DFT results

Y₇Co₆Al₅ (space group No. 26) by r²SCAN => ρ 5.33 g/cc, formation energy with respect to competing phases 58 meV per atom, E_coh per atom 4.46 eV per atom, electronic DOS g(EF) 0.67 per eV per atom
WMoSe₂S₂ (space group No. 36) by HSE06+D3 => net spin moment 0.00 Bohr magnetons per atom
SrAcAlTiO₆ (space group No. 129) by r²SCAN => calculated smallest direct band-gap energy Eg,dir 3.34 eV
MgPt4Sn7 (space group I-42m) by GGA-PBEsol => net spin moment 0.00 Bohr magnetons per atom
clinoenstatite (MgSiO3) (space group P21/c) by r²SCAN => shear modulus of elasticity 79 GPa, elastic modulus (E) 192 GPa [lab value: MgSiO3 (enstatite, orthorhombic pyroxene): shear modulus = 75.7 GPa (298 K, isotropic average); MgSiO3 (phase not stated): Young's modulus = 90 GPa (ceramic)]
UOCl₄ (space group No. 87) by r²SCAN => shear modulus of elasticity 9 GPa, elastic modulus (E) 23 GPa
Ni8HgCdZn5Al2 (space group I4mm) by r²SCAN => atomic volume 12.6 A^3/atom
MnAl₇Nb₇WO₃₂ (space group No. 6) by r²SCAN => net spin moment 0.00 Bohr magnetons per atom